DFT results

According to r²SCAN, Cu3TaS3Te (No. 160) ([1-100] axis strained uniaxially by -1%) (remark: doubtful) has an electron band mass of 1.13 m0.
At the r²SCAN level, Sn2Zn2SeTe3 (No. 156) shows an electron band mass of 0.37 m0.
At the r²SCAN level, K2PdS2 (No. 36) shows an electron band mass of 0.80 m0.
At the PBEsol+D3(BJ) level, ZnAl2S2TeSe (No. 1) shows an electron band mass of 0.23 m0.
According to mBJ, Sr3Nb2O8 (No. 166) has an electron band mass of 1.92 m0.
According to mTASK, Bi2SiN2O2 (No. 164) (remark: doubtful) has an electron band mass of 0.99 m0.
According to optB88-vdW, CsKNH5 (Cm) has an electron band mass of 0.95 m0.
At the r²SCAN level, MgGaSiN3 (No. 9) (+2% biaxial strain in (001), no Poisson relaxation) shows an electron band mass of 0.30 m0.
According to LDA, C2H9N4Te4P (No. 9) has an electron band mass of 0.99 m0.
At the GGA-PBEsol level, hexagonal beta-CuCNS (+2.25% shear deformation between [0001] and [11-20]) shows an electron band mass of 0.77 m0.
According to TM, LaNaSeSO8 (No. 156) has an electron band mass of 0.86 m0.
At the MS1 level, InGa2Al3P6 (No. 146) shows an electron band mass of 0.31 m0.
At the SOGGA level, CrSiO3 (Pmma) (remark: not the ground state) shows an electron band mass of 0.60 m0.
At the HSE06+D3 level, monoclinic benzene (C6H6) (biaxial ε∥ = +1.5%, (001) plane) shows an electron band mass of 1.40 m0.
At the r²SCAN level, Ge4SO7 (No. 146) shows an electron band mass of 0.27 m0.
According to MVS, Lu2O3 (Cmcm) has an electron band mass of 0.65 m0.
At the r²SCAN+rVV10 level, CsAcSe2 (No. 194) shows an electron band mass of 0.54 m0.
At the BEEF-vdW level, Y4Hf3Zr3O18 (No. 8) (remark: doubtful) shows an electron band mass of 1.07 m0.
According to r²SCAN+rVV10, Zr2HfS2Se4 (No. 156) has an electron band mass of 0.53 m0.
At the LDA level, ScCa2TaO6 (P4/mmm) (remark: doubtful) shows an electron band mass of 0.41 m0.
According to vdW-DF3-opt1, La2PbI2 (R-3m) (+0.5% biaxial strain in the (001) plane) (remark: doubtful: the gap is so narrow that the bands may be inverted) has an electron band mass of 0.32 m0.
According to r²SCAN+D3(BJ), H5AsCl2 (No. 44) has an electron band mass of 0.46 m0.
At the HSEsol level, calcium thioaluminate (No. 97) ([100] axis strained uniaxially by -1.6%) shows an electron band mass of 0.45 m0.
According to rVV10, C4H8N2O2Se (No. 2) ([010] axis strained uniaxially by +3%) (remark: doubtful) has an electron band mass of 3.52 m0.
According to LDA, dibarium trisilicate (No. 4) (biaxial ε∥ = +1.5%, (001) plane) has an electron band mass of 0.46 m0.
At the HSE06 level, 36H-carborundum (No. 156) shows an electron band mass of 0.48 m0. When SiC (α, P63mc) is measured, the electron mass is 0.6 m_e (averaged effective mass).
At the SCAN+rVV10 level, C4H4Cl2HgN2O (No. 14) (remark: doubtful: the result may have an error that comes from the set-up or the analysis) shows an electron band mass of 2.71 m0.
At the r²SCAN level, BaCrPO6 (P312) shows an electron band mass of 2.20 m0.
At the optB88-vdW level, tantalum(V) fluoride (No. 85) (at the lattice parameters of VF5) shows an electron band mass of 3.47 m0.
At the HSE12s level, Ba2SOCl2 (No. 5) (at the lattice parameters of Ca2SOCl2) shows an electron band mass of 0.86 m0.
According to GGA-PBEsol, H6InGaN2F6 (No. 8) (biaxial ε∥ = +2%, (001) plane) has an electron band mass of 0.56 m0.
According to r²SCAN, Zn2PbSe4 (I-4) has an electron band mass of 0.08 m0.